BiRuO3 (space group R3m) by PBEsol → DOS within ~0.2 eV of EF 0.599 states/eV per atom
TaWSi4 (space group C2/m), -3% uniaxial strain along [100] by PBE → DOS within ~0.2 eV of EF 0.231 states/eV per atom, strain energy 18.50 meV/atom, uniaxial tensile stress (negative in compression) -14.17 GPa
TiN (space group Fm-3m), on the lattice of HfN by r2SCAN → DOS within ~0.2 eV of EF 0.549 states/eV per atom, average electron speed at the Fermi level 5.766 10⁵ m/s
FeCo3 (space group Pmm2), +0.5% biaxial strain in the (001) plane by rev-vdW-DF2 → DOS within ~0.2 eV of EF 1.167 states/eV per atom, average electron speed at the Fermi level 2.173 10⁵ m/s, spin polarization ratio near the Fermi energy -51.68 %, maximum atom-resolved spin moment 2.369 μB, strain energy 0.569 meV/atom, mean in-plane stress σ∥ (positive = tensile) 1.564 GPa